DFT results

Within rev-vdW-DF2, CH3NCH2 adsorbed on the nitrogen-terminated (10-11) face of epsilon-phase TaN is found to have a shortest adsorbate-to-substrate C–Ta bond distance of 2.26 angstrom, a shortest adsorbate-to-substrate N–Ta bond distance of 2.14 angstrom, a longest carbon-hydrogen bond length in the adsorbate of 1.11 angstrom and a longest carbon-nitrogen bond length in the adsorbate of 1.47 angstrom.